| Compound | Symmetry | System | Theory | Remark | Result | measured |
|---|---|---|---|---|---|---|
| Nb2CrMn | P4/mmm | neutral Cr vacancy, 32-atom cell, from the pure elements | HSE06 | doubtful: it includes the strain energy of another functional's geometry | formation energy 1.0 eV | - |
| MgBeZnTe$_{3}$ | P3m1 | (11$\bar{2}$0) surface plane, film thickness 8.5 Å | PBEsol | - | calculated band gap 2.2 eV | - |
| MnCr$_{2}$GeS$_{6}$ | R3 | Se atom occupying a S lattice site (Se$_\text{S}$) (site 2 of 2), 1/18 substitution | PBEsol | - | electronic density of states near the Fermi level (within about 0.4 eV) 0.475 states/eV per atom; spin polarization around the Fermi energy -54.80 %; cell spin magnetic moment 21.22 μB; largest on-site spin moment 2.473 μB | - |
| PdRhSe3 | R-3 | (10-10) surface, 3.7 Å film | r2SCAN | - | surface formation energy 0.4 J/m² | - |
| HfTi$_{4}$Mo$_{3}$Si$_{8}$ | Pmm2 | - | WC | - | electronic density of states near the Fermi level (within about 0.4 eV) 0.575 states/eV per atom | - |
| tavorite LiFeSO$_{4}$F | P$\bar{1}$ | Nb atom occupying a S lattice site (Nb$_\text{S}$), 1/4 substitution | r2SCAN+rVV10 | doubtful: it includes the strain energy of another functional's geometry | substitutional energy -4.1 eV | - |
| Na$_{4}$Al$_{2}$Sc$_{2}$Te$_{5}$Se$_{3}$ | Cm | - | r2SCAN | - | volume 26 Å³ per atom | - |
| HfZrCS | P$\bar{3}$m1 | Br atom occupying a S lattice site (Br$_\text{S}$), 1/8 substitution | r2SCAN | - | electronic density of states near the Fermi level (within about 0.4 eV) 0.248 states/eV per atom | - |
| La$_{2}$Ir$_{4}$CuAs$_{3}$ | P$\bar{4}$m2 | neutral As self-interstitial (As$_\text{i}$), 30-atom supercell, elemental reference states | PBEsol | - | formation energy 2.6 eV | - |
| Rh5Sn | Cmmm | (010) surface, 11.6 Å film | PBEsol | - | calculated band gap 0.0 eV | - |
| tin arsenide (SnAs) | P6$_{3}$/mmc | (10$\bar{1}$0) surface plane, film thickness 3.4 Å | HSE06 | doubtful | workfunction 4.7 eV | - |
| Sr$_{3}$Ca$_{3}$As$_{4}$P$_{2}$ | P$\bar{6}$2m | Sn atom occupying a P lattice site (Sn$_\text{P}$), 1/6 substitution | vdW-DF2 | doubtful | cell spin magnetic moment 0.496 μB; largest on-site spin moment 0.097 μB | - |
| CdSiN$_{2}$ | I$\bar{4}$2d | (110) surface plane, film thickness 10.1 Å | PBEsol | - | surface formation energy 1.9 J/m² | - |
| Zn$_{2}$InAl$_{3}$O$_{8}$ | R$\bar{3}$m | Cd atom occupying an In lattice site (Cd$_\text{In}$), 1/4 substitution | r2SCAN | - | cell spin magnetic moment 1 μB; largest on-site spin moment 0.116 μB | - |
| BaAl$_{2}$B$_{2}$O$_{7}$ | R32 | - | HSE06 | - | median optical excitation energy 13.88 eV | - |
| zircon (ZrSiO$_{4}$) | - | Lu atom occupying a Zr lattice site (Lu$_\text{Zr}$), 1/8 substitution | HSE06 | - | calculated width of the largest electronic gap close to E$_{F}$ 6.370 eV; calculated energy gap between occupied and unoccupied states 0.000 eV | undoped ZrSiO4 (body-centred tetragonal, I41/amd): band gap = 6.5 eV (approximate experimental value) |
| TiNb$_{2}$WAl$_{12}$ | Cmm2 | neutral C interstitial (C$_\text{i}$), 48 atoms/cell | r2SCAN | - | electronic density of states near the Fermi level (within about 0.4 eV) 0.203 states/eV per atom | - |
| Ta$_{3}$Ti$_{3}$In$_{2}$ | I4mm | - | HSE06 | - | volume 18 Å³ per atom | - |
| Ga$_{3}$AlAs$_{4}$ | Pmm2 | - | PBEsol | - | lattice parameter a 4.025 angstrom; unit cell dimension b 8.055 angstrom; c 5.678 angstrom | - |
| Nb$_{4}$VN$_{5}$ | P$\bar{6}$m2 | neutral N vacancy (Vac$_\text{N}$) (site 1 of 3), 40 atoms/cell | r2SCAN | - | electronic density of states near the Fermi level (within about 0.4 eV) 0.214 states/eV per atom | - |
| Cd$_{5}$HgS$_{4}$Te$_{2}$ | P1 | Se atom occupying a S lattice site (Se$_\text{S}$) (site 3 of 4), 1/16 substitution | r2SCAN | - | lattice parameter a 4.331 angstrom; unit cell dimension b 7.509 angstrom; c 11.43 angstrom; average bond length at the dopant site (4 nearest neighbors) 2.670 angstrom; ΔV/V (per-atom volumes) 0.548 % | - |
| MgYRh2SnSi | C2/m | - | PET-OMat-S (machine-learned potential) | - | volume 19 Å³ per atom | - |
| BaIrCu | C2/m | La atom occupying a Ba lattice site (La$_\text{Ba}$), 1/12 substitution | PBEsol | - | electronic density of states near the Fermi level (within about 0.4 eV) 0.529 states/eV per atom | - |
| HfSn$_{3}$Se$_{8}$ | P$\bar{1}$ | Sb atom occupying a Se lattice site (Sb$_\text{Se}$) (site 1 of 4), 1/16 substitution | rVV10 | doubtful | substitutional energy 0.9 eV | - |
| PdSe6Br2 | P-1 | Te substituting for Br, 1 in 6 | rVV10 | - | cell spin magnetic moment 0.911 μB; largest on-site spin moment 0.209 μB | - |
| NbMo | - | (110) slab, ~9 Å thick | WC | - | electronic density of states near the Fermi level (within about 0.2 eV) 0.925 states/eV per atom | - |
| MnFeAl$_{2}$ | Fm$\bar{3}$m | - | r2SCAN | - | electronic density of states near the Fermi level (within about 0.4 eV) 0.707 states/eV per atom; spin polarization around the Fermi energy -47.74 %; largest on-site spin moment 3.322 μB | - |
| MgSc$_{2}$Ir | - | (110) slab, slab thickness of about 9 Å, indexed in the ordered cell, Ir atoms nearest the surface replaced with Co | optB86b-vdW | - | workfunction 3.6 eV | - |
| WMo3Se8 | P-6m2 | Sb substituting for W, 1 in 4 | optB86b-vdW | doubtful: the moment doesn't fit the electron count, so bands are partly filled on this k-mesh | calculated energy gap between occupied and unoccupied states 0.000 eV | - |
| SbAs$_{3}$P$_{12}$ | R3m | - | rev-vdW-DF2 | - | formation energy per atom 0.1 eV/atom | - |
| AgGaOS | P2$_{1}$/c | - | PBEsol | - | calculated band gap 0.7 eV | - |
| Pd$_{3}$Ni$_{7}$ | P$\bar{6}$m2 | Zn atom occupying a Ni lattice site (Zn$_\text{Ni}$) (site 4 of 4), doped with 3.57% zinc | r2SCAN | - | electronic density of states near the Fermi level (within about 0.4 eV) 1.226 states/eV per atom; spin polarization around the Fermi energy -63.52 %; cell spin magnetic moment 22.73 μB; largest on-site spin moment 0.891 μB | - |